Task: estimate the PET-MAD-S 1.6 (machine-learned potential) result for Ge3 N8 Si1 Sn2 (#6).
Answer: bulk modulus 129 GPa

Q: What does BLYP give for the neutral point defect Va_{Al} in Al-Nb-Co compound AlNbCo₆ (#123) (32-atom simulation cell)?
A: The density of states within about 0.4 eV of the Fermi level is 1.219 states/eV per atom, the spin polarisation near the Fermi level is -48.14 %, the net spin moment of the cell is 22.09 μB and the largest spin moment on one atom is 1.427 μB.

Task: estimate the r²SCAN+D3(BJ) result for a sheet of InGaS2 (P3m1) (3 layers) (remark: doubtful).
Answer: ionization potential 6.0 eV

Q: What does PBE give for the (11-20) surface of Zn5S2Se2Te (R3m) (6.1 Å film)?
A: The electron affinity is 3.7 eV.

Task: estimate the PBE result for Al2 As1 Bi1 (#156) (remark: doubtful: it includes the strain energy of another functional's geometry).
Answer: formation energy -0.1 eV per atom

Task: estimate the PBEsol result for the (11-20) surface of wurtzite AlN (P63mc) (6.3 Å film).
Answer: computed smallest direct gap 2.778 eV
Measurements on bulk AlN (hexagonal, P63mc) find a band gap of 6.28 eV (0 K).

Task: estimate the PET-MAD-S 1.6 (machine-learned potential) result for the Cu1 Ga1 S1 Se1(11-20) surface (#156) (thickness t = 3.9 Å).
Answer: surface energy 0.2 J/m²

Q: What does PBE give for the (10-10) surface plane of CaNi₂Si (calcium nickel silicide) (#194) (thickness t = 10.3 Å)?
A: The density of states within about 0.2 eV of the Fermi level is 0.553 states/eV per atom.

Task: estimate the RPBE result for the D022 TaAl₃(100) surface (thickness t = 3.8 Å).
Answer: computed band gap 0.0 eV
Measurements on bulk TaAl3 (I4/mmm) find a band gap of 0 eV (metallic, no gap).

Q: What does PBE give for the (110) surface plane of Li-Ca-Mg compound LiCaMg₂ (#123) (thickness t = 10.2 Å)?
A: The surface energy is 0.6 J/m².

Task: estimate the PBE result for the (101) surface of AgO (P42/mmc) (5.6 Å film) (remark: doubtful: it includes the strain energy of another functional's geometry).
Answer: surface energy 0.5 J/m²

Task: estimate the PBE result for the Ge1 Ni1 Pd1 Si1(010) surface (#31) (thickness t = 5.7 Å).
Answer: mean distance to the nearest neighbour 2.376 Å, distance between the film's outermost nuclei 4.756 Å and shortest distance between two atoms 2.302 Å

Task: estimate the PBEsol result for the point defect Sb_{Pb} (site 1 of 3) in PbGe (lead germanide) (#156) (1 out of 12).
Answer: density of states within about 0.4 eV of the Fermi level 0.447 states/eV per atom

Task: estimate the PBEsol result for the (111) surface plane of Mn-Co compound MnCo₃ (#221) (thickness t = 3.9 Å) (remark: doubtful).
Answer: surface energy 2.8 J/m²

Task: estimate the r²SCAN result for the point defect Hf_{Th} in Th-Au compound ThAu (#63) (1 out of 12).
Answer: density of states within about 0.4 eV of the Fermi level 0.930 states/eV per atom

Task: estimate the PBE0@PBE result for the (10-10) surface of wurtzite GaN (P63mc) (5.5 Å film).
Answer: computed smallest direct gap 3.882 eV
Measurements on bulk GaN (wurtzite, P63mc) find a band gap of 3.4 eV (at Γ).

Q: What does LDA give for Bi1 Sb1 Sn1 Te4 (#160) (remark: doubtful: the gap is so narrow that the bands may be crossed or inverted)?
A: The computed band gap is 0.1 eV.

Task: estimate the revPBE result for hexagonal Pd₂Si (remark: doubtful: it includes the strain energy of another functional's geometry).
Answer: formation energy -0.6 eV per atom
Experimentally, Pd2Si (P-62m) has a formation enthalpy of -0.828 eV/atom (298 K).

Q: What does LDA give for the (11-20) surface plane of In₂Ga₂AlAs₅ (indium gallium aluminum arsenide) (#160) (thickness t = 4.2 Å)?
A: The ionization potential is 5.5 eV.

Task: estimate the PBEsol result for the Mo1 N2 O2 Ti1(001) surface (#12) (thickness t = 6.3 Å).
Answer: computed band gap 1.3 eV

Q: What does HSE06@PBE give for the O3 Pb1 S1(010) surface (#11) (thickness t = 8.1 Å)?
A: The computed band gap is 3.7 eV.

Q: What does PBE+D3(BJ) give for a two-dimensional (2D) nanosheet of N1 Te2 Ti1 Zr1 (#160) (1 ML) (remark: doubtful)?
A: The work function is 4.4 eV.

Q: What does r²SCAN+rVV10 give for the (10-10) surface plane of Fe-Pd compound FePd (#194) (thickness t = 4.6 Å) (remark: doubtful: it includes the strain energy of another functional's geometry)?
A: The surface energy is 1.9 J/m².

Task: estimate the WC result for the H1 Li4 N1(001) surface (#88) (thickness t = 9.8 Å).
Answer: electron affinity 1.3 eV